compound; symmetry; case; theory; remark; result
Cu3Sn; P63/mmc; point defect Zn_{Sn}, 1 out of 6; GGA-PBEsol; -; DOS near EF (about ±0.4 eV) 0.286 states/eV per atom
In4As3P; Cm; -; optB86b-vdW; doubtful: it includes the strain energy of another functional's geometry; ΔHf -0.17 eV atom⁻¹